At the HSE06 hybrid DFT level, a vacancy on O's site in beta-Ga2O3 [C2/m] (threefold (two tetrahedral Ga neighbors) O site, neutral) (remark: a lower structure may have been missed; this charge state may not be the stable one) shows a distance of the 2 nearest-neighbour Ga atoms from the vacant lattice site of 1.61 Å and a 3rd shortest vacancy–Ga distance of 2.09 Å.